Compound; Symmetry; System; Functional; Remark; Initial-state Hf 4f binding-energy shift from the perfect crystal (one atom 2.2 Å from the defect's centre) [eV]; Initial-state Hf 4f binding-energy shift from the perfect crystal (one atom 2.6 Å from the defect's centre) [eV]; Initial-state Hf 4f binding-energy shift from the perfect crystal (one atom 2.9 Å from the defect's centre) [eV]
monoclinic HfO2; P21/c; Nb on Hf's site next to interstitial F, charge 0; DFT-r2SCAN; such values missed their lab check, which had only other elements; 0.29; 0.17; 0.31